First-principles data

* SiTeS [Cc], (22-1) surface: r²SCAN+rVV10 (remark: may be polar) γ_surf 0.62 J/m2
* Ga₃Ta [P6/mmm], (10-11) surface plane: r²SCAN γ_surf 0.98 J/m2
* Eu3IrC4 [C2/m], (100) surface: r²SCAN+rVV10 γ_surf 1.05 J/m2
* WYO₄ [P-1], (-1 1 1) surface plane: r²SCAN γ_surf 0.73 J/m2
* W₆OsHfSr₂₄N₃₂ [P1], (0 0 1) surface plane: r²SCAN (remark: may be polar) γ_surf 0.90 J/m2
* V₃Te₃I [P3m1], (11-20) surface plane: r²SCAN+D4 γ_surf 0.77 J/m2
* In₂BiO₃F₃ [P-1], (-1 1 2) surface plane: r²SCAN γ_surf 0.61 J/m2
* CoGe₄As₂ [P-3m1], (0001) surface plane, spin polarisation off: r²SCAN γ_surf 0.06 J/m2